TaB2 [P6/mmm], interstitial V by optB86b-vdW on r2SCAN geometries (remark: not checked against measurements; it pushes an atom of B off its site) → solution energy of V relative to bulk V 7.49 eV
TiSi2 [Fddd], Ca on Si's site, rich limits set by the pure elements or spontaneous vacancies, ignoring other compounds by RPBE on r2SCAN geometries (remark: not checked against measurements) → Ca impurity formation energy in the Ti-rich limit, referenced to bulk Ca 2.28 eV, Ca impurity formation energy in the Si-rich limit, referenced to bulk Ca 3.05 eV
Ta4N5 [I4/m], Be on Ta's site, rich limits set by the pure elements or spontaneous vacancies, ignoring other compounds by RPBE on r2SCAN geometries (remark: not checked against measurements) → Be impurity formation energy in the Ta-rich limit, referenced to bulk Be 1.18 eV, Be impurity formation energy in the N-rich limit, referenced to bulk Be -0.59 eV
Ta2O5 in non-crystalline form, one Ne atom, deepest energy well in a single cell, centered 2.82 Å from the closest atom of the undisturbed matrix, with a closest contact of 2.83 Å between Ne and O by rev-vdW-DF2 on r2SCAN+rVV10 geometries (remark: not checked against measurements; a learned potential made the glass) → solution energy E_sol (gas-phase reference, negative = bound) -0.04 eV